Calculated properties

According to r2SCAN+rVV10, NbF4 (I4/mmm) has a highest magnetic moment on any atom of 0.41 μ_B, a magnetization of 0.00 T and an energy change from FM to the most stable non-FM ordering of -95 meV per magnetic atom.

According to r2SCAN, with independent particles, ordered Zr0.25Ti0.75Ta4N6 (P312) has an extinction coefficient κ of the film at a wavelength of 248 nm of 1.63 and a film RI at 248 nm of 2.77.

According to MPB, on r2SCAN+rVV10 with the gap of HSE06, ordered AlAs0.25P0.75 (Amm2) (remark: the shortest wavelength that was tried) has a minimum wavelength for anomalous GVD in a waveguide of 688 nm.

At the HSE level, Mn5TiO12 (C2/m) shows a magnetic moment of 0.0 Bohr magnetons per atom.

According to r2SCAN+U, TbBiV2W2O12 (P2_1) has a mean atomic volume of 12 A^3/atom.

At the phonons at Γ and the response to a field (r2SCAN) level, ordered Hg0.5Zn0.5Te (Pna2_1) shows a zero-frequency dielectric constant ε(0) given to AMSET of 15.1 and an effective PO phonon energy ħω_PO of 14 meV.

At the r²SCAN level, a (110)-oriented ordered Hf0.5Zr0.5Ru surface (Fm-3m) shows a surface energy σ of 2.4 J/m².

According to r²SCAN, a (20-1)-oriented Pt2SnO6 surface (C2/m) has a surface energy σ of 0.5 J/m².